(11$\bar{2}$0) Y$_{4}$ZnC$_{2}$Bi surface (P$\bar{6}$m2), thickness t = 7.2 Å; DFT (r2SCAN); E$_{vac}$ − E$_{F}$ 2.52 eV